Compound; System; Theory; Remark; Result
clean (-111)-oriented monoclinic HfO2 surface; "C atom (bonded to 3 H and C; one of 2 alike) of intact adsorbed Ru(EtCp)2, at a coverage of 0.76/nm²"; r2SCAN ΔSCF on r2SCAN+rVV10 geometries; its lab check passed, but had no case like this; core-level C 1s binding energy (from the vacuum level of the adsorbate-free surface, calibrated to one measured line) 290.32 eV
α-cristobalite SiO2(101) with 4.9 single silanols per nm²; "C atom (in C2H6InO3; bonded to 3 H and O) of the adsorbed product of the step O-InMe2* + O3 → O-InMe(OOOMe)* (earlier: InMe3 binds at O-H and loses Me as CH4), coverage 0.61 per nm²"; r2SCAN ΔSCF on r2SCAN+rVV10 geometries; "its lab check passed, but had no case like this; the product may have lower forms"; core-level C 1s binding energy (from the vacuum level of the adsorbate-free surface, calibrated to one measured line) 292.07 eV
α-Al2O3 (0001) (hydroxylated, bridging OH: 15.3 nm⁻²); "C atom (in C12H30HfN3; bonded to 3 H and C; one of 6 alike) of the adsorbed product of the step O-H* + Hf(NEt2)4 → O-Hf(NEt2)3* + HNEt2, at a coverage of 0.73/nm²"; PBEsol ΔSCF on r2SCAN+rVV10 geometries; "its lab check passed, but had no case like this; the product may have lower forms"; core-level C 1s binding energy (from the vacuum level of the adsorbate-free surface, calibrated to one measured line) 288.71 eV
(2×2)-O/Ru(0001) (0.25 ML, hcp hollow); "C atom (bonded to 3 H and C; one of 2 alike) of intact adsorbed tricarbonyl(2,3-dimethylbutadiene)ruthenium, at a coverage of 0.99/nm²"; RPBE ΔSCF on r2SCAN+rVV10 geometries; "its lab check passed, but had no case like this; at best metastable, as a reacted form is lower; the hole is probably overscreened in this small cell"; core-level C 1s binding energy (from the Fermi level, calibrated to one measured line) 285.00 eV
Mo(110) with half a monolayer of O adsorbed at three-fold hollows in a (2×1) pattern; "C atom (in C6H8Ru; bonded to 2 H and 2 C; one of 2 alike) of reacted (benzene)(1,3-cyclohexadiene)ruthenium (split into C6H8Ru (on Mo and O) and C6H6 (with no bond to the surface)), at a coverage of 0.89/nm²"; PBEsol ΔSCF on r2SCAN+rVV10 geometries; "its lab check passed, but had no case like this; other products may be lower"; core-level C 1s binding energy (from the Fermi level, calibrated to one measured line) 284.81 eV